First-principles data

Crystal, System, Method, d_min(N_ads-Ru_surf) [Å], Largest change in C-N bond length on adsorption [Å]
"imidazole adsorbed on Ru(0001), with a quarter layer of O in hcp hollows (2×2)", molecularly adsorbed at 0.99 per nm², r2SCAN+rVV10, 2.17, -0.016